hexagonal Zr5Sb3Se (#193)
functional: PBEsol
density: 7.96 g/cm³
E_hull (compound itself excluded from the hull): 18 meV atom⁻¹
Fermi-level density of states: 0.63 per eV per atom